KSb₅S₈ (Pc, #7) (structure relaxed with r2SCAN+rVV10) was studied in hybrid DFT (HSE06), where its theoretical band gap Eg equals 2.2 eV. Experiment gives KSb5S8 (Pc) an optical gap of 1.82 eV (crystalline).

Within optB86b-vdW, YNiSb (F4̄3m, #216) is found to have a theoretical band gap Eg of 0.3 eV.